Compound	Case	Theory	Remark	Cl 2p3/2 binding energy plus the adsorbate-free surface's work function minus the 2p3/2 binding energy of Cl bonded to H in gaseous HCl [eV]	Cl 2p3/2 BE shift, initial-state part (adsorbate-free surface WF added, reference: Cl bonded to H in gas-phase HCl) [eV]	Screening term in ΔEB(Cl 2p3/2) relative to H-bound Cl in HCl(g), with the adsorbate-free work function φ added to the Fermi-referenced EB [eV]
bare Ru(0001) surface	Cl atom (in Cl4W; bonded to W) of the adsorbed product of the step WCl5 → WCl4* + Cl*, coverage = 0.99/nm2	r2SCAN ΔSCF on r2SCAN+rVV10 geometries	not checked against measurements; the product may have lower forms	-4.21	-0.12	-4.09